First-principles data

- Ca3SnCl2 (space group Immm): r2SCAN+rVV10 states at Fermi level with spin-orbit coupling 0.05 per eV per atom
- LiTlPaS4 (space group P21/m): r2SCAN meta-GGA states at Fermi level with spin-orbit coupling 0.10 per eV per atom
- U2PS (space group R-3m): r2SCAN meta-GGA states at Fermi level with spin-orbit coupling 0.52 per eV per atom
- Pd$_{2}$SnSr (space group R$\bar{3}$m, rhombohedral): r2SCAN meta-GGA states at Fermi level with spin-orbit coupling 0.50 per eV per atom
- Ba2AgAu4Sb3 (space group P-4m2): r2SCAN+rVV10 states at Fermi level with spin-orbit coupling 0.27 per eV per atom
- WRu2Ir (space group Amm2): r2SCAN meta-GGA states at Fermi level with spin-orbit coupling 0.63 per eV per atom, cohesive energy with spin-orbit coupling 6.77 eV/atom
- La$_{2}$SnZn (space group P2$_{1}$/m, monoclinic): r2SCAN meta-GGA states at Fermi level with spin-orbit coupling 0.63 per eV per atom
- Au$_{2}$BaGaZn (space group I$\bar{4}$m2, tetragonal): r2SCAN meta-GGA states at Fermi level with spin-orbit coupling 0.42 per eV per atom